Calculated properties

r²SCAN predicts that HgAu2O4 in I41/a has a formation energy of -0.29 eV/atom. r²SCAN predicts that ScHf2Zn2 intermetallic in Cmcm has a states at the Fermi level of 0.56 per eV per atom. r²SCAN predicts that TiVAl2 intermetallic in I4/mmm has a shear modulus of 65.8 GPa, a Young's modulus of 166 GPa, a Poisson ratio of 0.26, a density of 4.15 g/cm³, a hydrostatic bulk modulus of 115 GPa and a universal anisotropy index of 4.6. r2SCAN+rVV10 shifted to the HSE06 gap gives VHTe2 in R3m a refractive index at 589 nm (across c) of 5.14 and a refractive index at 589 nm (along c) of 4.27.